First-principles data

an isolated pair of neutral H and Zr atoms, lowest electronic state found, relative to the separate atoms by scalar-relativistic MP2 (remark: not checked against measurements) => interaction energy (0.6 Å apart) 64.85 eV, interaction energy (0.7 Å apart) 38.53 eV, interaction energy (0.8 Å apart) 23.28 eV, interaction energy (0.9 Å apart) 14.07 eV, interaction energy (1 Å apart) 8.261 eV, interaction energy (1.1 Å apart) 4.478 eV
isolated neutral Be–Se atom pair, lowest state found, E(AB) − E(A) − E(B) by scalar-relativistic MP2 (remark: not checked against measurements) => interaction energy (0.8 Å apart) 67.76 eV, interaction energy (0.9 Å apart) 44.36 eV, interaction energy (1 Å apart) 29.07 eV, interaction energy (1.1 Å apart) 18.32 eV, interaction energy (1.2 Å apart) 10.64 eV, interaction energy (1.3 Å apart) 5.301 eV
isolated neutral Kr–Ba atom pair, lowest state found, E(AB) − E(A) − E(B) by scalar-relativistic Hartree-Fock (remark: not checked against measurements) => interaction energy (3.75 Å apart) 0.242 eV, interaction energy (4 Å apart) 0.177 eV
an isolated pair of neutral Kr and Au atoms, lowest electronic state found, relative to the separate atoms by scalar-relativistic LDA (remark: not checked against measurements) => interaction energy (2.4 Å apart) -0.008 eV, interaction energy (2.6 Å apart) -0.203 eV, interaction energy (2.8 Å apart) -0.240 eV, interaction energy (3 Å apart) -0.220 eV
isolated neutral Re–Au atom pair, lowest state found, E(AB) − E(A) − E(B) by scalar-relativistic PBE0 (remark: not checked against measurements) => interaction energy (1 Å apart) 318.4 eV
isolated neutral P–Ti atom pair, lowest state found, E(AB) − E(A) − E(B) by scalar-relativistic Hartree-Fock (remark: not checked against measurements) => interaction energy (1.6 Å apart) 6.714 eV, interaction energy (1.8 Å apart) 3.007 eV, interaction energy (2 Å apart) 1.085 eV
isolated neutral Li–Cu atom pair, lowest state found, E(AB) − E(A) − E(B) by scalar-relativistic r2SCAN (remark: not checked against measurements) => interaction energy (0.3 Å apart) 728.6 eV, interaction energy (0.35 Å apart) 493.4 eV, interaction energy (0.4 Å apart) 348.4 eV, interaction energy (0.45 Å apart) 254.5 eV, interaction energy (0.5 Å apart) 190.2 eV, interaction energy (0.6 Å apart) 109.7 eV
isolated neutral Na–In atom pair, lowest state found, E(AB) − E(A) − E(B) by scalar-relativistic MP2 (remark: not checked against measurements) => interaction energy (0.5 Å apart) 1051.2 eV, interaction energy (0.6 Å apart) 597.0 eV, interaction energy (0.7 Å apart) 362.8 eV, interaction energy (0.8 Å apart) 233.0 eV, interaction energy (0.9 Å apart) 152.2 eV, interaction energy (1 Å apart) 97.00 eV
isolated neutral V–Nb atom pair, lowest state found, E(AB) − E(A) − E(B) by scalar-relativistic CCSD(T) (remark: not checked against measurements) => interaction energy (0.9 Å apart) 170.7 eV, interaction energy (1 Å apart) 99.25 eV, interaction energy (1.1 Å apart) 57.60 eV, interaction energy (1.2 Å apart) 32.39 eV, interaction energy (1.3 Å apart) 16.88 eV, interaction energy (1.4 Å apart) 7.523 eV
isolated neutral O–Mn atom pair, lowest state found, E(AB) − E(A) − E(B) by scalar-relativistic ωB97M-V (remark: not checked against measurements) => interaction energy (0.4 Å apart) 833.2 eV, interaction energy (0.45 Å apart) 598.2 eV, interaction energy (0.5 Å apart) 424.6 eV, interaction energy (0.6 Å apart) 215.8 eV, interaction energy (0.7 Å apart) 114.3 eV, interaction energy (0.8 Å apart) 63.10 eV
isolated neutral Na–Cl atom pair, lowest state found, E(AB) − E(A) − E(B) by scalar-relativistic MP2 (remark: not checked against measurements) => interaction energy (0.4 Å apart) 907.2 eV, interaction energy (0.45 Å apart) 694.9 eV, interaction energy (0.5 Å apart) 522.7 eV, interaction energy (0.6 Å apart) 291.7 eV, interaction energy (0.7 Å apart) 170.3 eV, interaction energy (0.8 Å apart) 105.0 eV
an isolated pair of neutral Rh and In atoms, lowest electronic state found, relative to the separate atoms by scalar-relativistic LDA (remark: not checked against measurements) => interaction energy (0.8 Å apart) 596.6 eV, interaction energy (0.9 Å apart) 369.0 eV, interaction energy (1 Å apart) 236.5 eV, interaction energy (1.1 Å apart) 152.9 eV, interaction energy (1.2 Å apart) 98.53 eV, interaction energy (1.3 Å apart) 62.79 eV
isolated neutral Mg–Mo atom pair, lowest state found, E(AB) − E(A) − E(B) by scalar-relativistic CCSD(T) (remark: not checked against measurements) => interaction energy (0.25 Å apart) 5799.7 eV, interaction energy (0.3 Å apart) 3776.8 eV, interaction energy (0.35 Å apart) 2594.2 eV, interaction energy (0.4 Å apart) 1863.3 eV, interaction energy (0.45 Å apart) 1372.1 eV, interaction energy (0.5 Å apart) 1007.7 eV
an isolated pair of neutral Tc and Pb atoms, lowest electronic state found, relative to the separate atoms by scalar-relativistic r2SCAN (remark: not checked against measurements) => interaction energy (0.9 Å apart) 466.1 eV, interaction energy (1 Å apart) 294.9 eV
isolated neutral Cl–Ta atom pair, lowest state found, E(AB) − E(A) − E(B) by scalar-relativistic r2SCAN (remark: not checked against measurements; lacks spin-orbit coupling, which matters here) => interaction energy (1.6 Å apart) 5.071 eV, interaction energy (1.8 Å apart) -1.370 eV, interaction energy (2 Å apart) -3.833 eV
isolated neutral C–Xe atom pair, lowest state found, E(AB) − E(A) − E(B) by scalar-relativistic LDA (remark: not checked against measurements) => interaction energy (0.15 Å apart) 10556.0 eV, interaction energy (0.2 Å apart) 6113.5 eV, interaction energy (0.25 Å apart) 3789.5 eV, interaction energy (0.3 Å apart) 2496.2 eV, interaction energy (0.35 Å apart) 1739.5 eV, interaction energy (0.4 Å apart) 1263.1 eV